DFT results

| Compound | Symmetry | Case | Functional | Remark | Result |
|---|---|---|---|---|---|
| (001) CoTi₂S₄ surface | C2/m | thickness t = 5.1 Å | r2SCAN+rVV10 | - | density of states within about 0.2 eV of the Fermi level 0.467 states/eV per atom |
| YNi₃Si₂ | P6₃/mmc | neutral Si vacancy, supercell of 36 atoms | r²SCAN | - | density of states within about 0.4 eV of the Fermi level 0.583 states/eV per atom |
| Ta2WMoS8 | P3m1 | neutral W-on-Ta antisite (site 1 of 2), 48-atom cell, from the pure elements | rev-vdW-DF2 | doubtful: it includes the strain energy of another functional's geometry | formation energy 0.69 eV |
| AuAg₃ | I4/mmm | In substituting for Au, 1/8 substitution | HSE06 | - | density of states within about 0.4 eV of the Fermi level 0.234 states/eV per atom |